First-principles data

| compound | system | theory | remark | in-plane rigid-layer mode frequency [cm-1] | ω$_{LBM}$ (rigid layers) [cm-1] |
|---|---|---|---|---|---|
| an antiparallel bilayer of WSi2N4 in AbBcBbA BaAcAaB stacking | sites lettered from the bottom, anions in capitals | optB86b-vdW | not checked against measurements | 20.6 | 29.0 |
| bilayer of MoSSe (S-Mo-Se from the bottom) on MoSSe (Se-Mo-S from the bottom) in AbA BaB stacking | stacking sequence read from the bottom up, capital letters denote anions | optB86b-vdW | not checked against measurements | 18.4 | 34.4 |
| bilayer of α-In2Se3 (fourfold side down) on α-In2Se3 (fourfold side up) in AcBbA BaAcB stacking | stacking sequence read from the bottom up, capital letters denote anions | optB86b-vdW | not checked against measurements | 11.0 | 21.6 |